| Compound | Case | Theory | Remark | Result |
|---|---|---|---|---|
| brookite-phase TiO$_{2}$ with 3 of the Ti sites in 8 formula units occupied by Te | single quasirandom supercell with P1 symmetry at zero stress | HSE06 on r2SCAN+rVV10 geometries | not checked against measurements; the brookite cell's phonons weren't tested | calculated band gap 3.94 eV |
| magnesium-doped HfO$_{2}$, monoclinic P21/c polymorph, 3.12% cation-site substitution, 1.56% of O sites vacant as compensation | lattice-matched to the polar phase's (001) plane under -3% biaxial strain, own minimum-energy orientation, cation disorder from a single Hf$_{31}$MgO$_{63}$ SQS | r2SCAN+rVV10 | not checked against measurements | calculated band gap (counting any defect levels) 4.38 eV |
| antipolar Pbca phase of HfO$_{2}$ with 12.5% Sn substitution on the cation sublattice | unstressed, disorder represented by a single Hf$_{28}$Sn$_{4}$O$_{64}$ quasirandom cell | r2SCAN+rVV10 | not checked against measurements | calculated band gap (counting any defect levels) 4.51 eV |
| monoclinic Hf$_{0.5}$Zr$_{0.5}$O$_{2}$ (P21/c) with uncompensated O vacancies on 1.56% of O sites | lattice-matched to the polar phase's (001) plane under +2% biaxial strain, own minimum-energy orientation, cation disorder from a single Hf$_{16}$Zr$_{16}$O$_{63}$ SQS | HSE06 on r2SCAN+rVV10 geometries | not checked against measurements | calculated band gap (counting any defect levels) 2.41 eV |
| w-GaN:Sc with Sc at 41.7% of cation sites, located in every other (0001) cation plane | Ga$_{28}$Sc$_{20}$N$_{48}$ periodic cell, no epitaxial constraint, relaxed lattice | hybrid DFT (HSE06) | this method missed its lab check | calculated band gap (counting any defect levels) 3.52 eV |
| ZrO$_{2}$ (polar orthorhombic Pca2₁) doped with Ba on 6.25% of the cation sublattice and charge-balanced by vacancies on 3.12% of O sites | (001) film, equibiaxial strain 0%, one SQS realization, cell contents Zr$_{30}$Ba$_{2}$O$_{62}$ | DFT (PBEsol) | not checked against measurements | calculated band gap (counting any defect levels) 3.64 eV |
| monoclinic P21/c Hf$_{0.5}$Zr$_{0.5}$O$_{2}$ co-doped with In (12.5%) and Nb (12.5%) on the cation sublattice | unstressed, disorder represented by a single Hf$_{12}$Zr$_{12}$In$_{4}$Nb$_{4}$O$_{64}$ quasirandom cell | hybrid DFT (HSE06) | not checked against measurements | calculated band gap (counting any defect levels) 4.52 eV |
| orthorhombic antipolar Hf$_{0.25}$Zr$_{0.75}$O$_{2}$ (space group No. 61, Pbca) containing uncompensated oxygen vacancies on 4.69% of the O sublattice | unstressed, disorder represented by a single Zr$_{24}$Hf$_{8}$O$_{61}$ quasirandom cell | DFT (PBEsol) | not checked against measurements | calculated band gap (counting any defect levels) 1.21 eV |
| 1L α-In$_{2}$Se$_{3}$ | subjected to +2% biaxial strain, after structural optimization of a polar input geometry, tetracoordinate metal beneath hexacoordinate metal | HSE06 on r2SCAN+rVV10 geometries | not checked against measurements | calculated band gap 1.47 eV |
| perovskite-structured LaScO$_{3}$ | film orientation (110), biaxial strain +2%, space group Pnma (No. 62) | HSE06 on r2SCAN+rVV10 geometries | not checked against measurements | calculated band gap 5.93 eV |
| h-BN-like bulk ZnO (layers kept flat) with 25 cat.% Mg filling consecutive basal planes one at a time | Zn$_{36}$Mg$_{12}$O$_{48}$ periodic cell, no epitaxial constraint, relaxed lattice | r2SCAN+rVV10 | the same calculation in HSE06 missed its lab check | calculated band gap (counting any defect levels) 1.60 eV |
| wurtzite AlN co-doped with Li (4.17% of cation sites) and Hf (8.33% of cation sites) | unstressed, disorder represented by a single Al$_{42}$Hf$_{4}$Li$_{2}$N$_{48}$ quasirandom cell | hybrid DFT (HSE06) | this method missed its lab check | calculated band gap (counting any defect levels) 4.31 eV |